Calculated properties

Compound; Case; Method; Remark; Indium-115 quadrupolar coupling C_Q [MHz]
amorphous-phase InGaZnO₄; "In atom (bonded to 5 O; 3.20 Å from the defect) at interstitial H (charge -1; as H on metal; nearest metals In at 1.7 Å, Ga at 2.4 Å, In at 2.6 Å, In at 3.1 Å and In at 3.2 Å)"; HSE06 on r2SCAN geometries; "such values missed their lab check, which had only other elements; a learned potential made the glass; usually not the lowest form at this charge"; 180